First-principles data

| Compound | Space group | Theory | Result |
|---|---|---|---|
| intermetallic Sc2MgRh3 | P-3m1 | r²SCAN | reflectance (450 nm) 37 %; reflectance (550 nm) 52 %; reflectance (633 nm) 58 %; reflectance (650 nm) 60 % |
| intermetallic LuCu5 | F-43m | r²SCAN | plasma frequency 4.12 eV; rms Fermi velocity 3.98 ×10⁵ m/s; resistivity times mean free path 13.2 ×10⁻¹⁶ Ω m² |
| vanadium zinc carbide (V3Zn3C) | Fd-3m | r²SCAN | absorption of a small sphere in water (400 to 700 nm) 12 μm²/μm³; absorption of a small sphere in water (700 to 1350 nm) 4.3 μm²/μm³ |
| theta-CuGa2 | P4/mmm | r²SCAN | elastic constant (C11) 129 GPa; elastic constant (C12) 76.2 GPa; elastic constant (C13) 62.8 GPa; elastic constant (C33) 210 GPa; elastic constant (C44) 51.4 GPa; elastic constant (C66) 58.4 GPa |
| Cs1 S4 Si1 Tm1 | P212121 | r²SCAN+rVV10 shifted to the HSE06 gap | refractive index at 589 nm (along a) 2.25; refractive index at 589 nm (along b) 2.21; refractive index at 589 nm (along c) 2.17 |
| La8Ir4In | C2/m | r²SCAN | electrons per atom (filled shells, La 5d) 2.1; band centre from the Fermi level (filled shells, La 5d) -2.14 eV; electrons per atom (filled shells, La 4f) 0.2; band centre from the Fermi level (filled shells, La 4f) -2.10 eV; electrons per atom (filled shells, Ir 5d) 8.0; band centre from the Fermi level (filled shells, Ir 5d) -2.77 eV |
| intermetallic MgZr4 | I4/m | r²SCAN | width of hyperbolic range 0.00 eV; mean interband ε2 from 800 to 2500 nm 53 |
| intermetallic YAu2Zn2 | I4/mmm | r²SCAN | resistivity times mean free path along worst axis 12.3 ×10⁻¹⁶ Ω m² |